r²SCAN gives Mn diffusion along the bcc Mo Σ3[11̄0](112) STGB (remark: this method missed its lab check) a migration barrier of the pair of substitutional Mn and a vacancy on Mo sites (along [1-10]) of 1.47 eV, a migration barrier of the pair of substitutional Mn and a vacancy on Mo sites (along [11-1]) of 1.36 eV, a migration barrier of the Mn interstitial or interstitialcy (along [1-10]) of 1.10 eV and a migration barrier of the Mn interstitial or interstitialcy (along [11-1]) of 1.31 eV.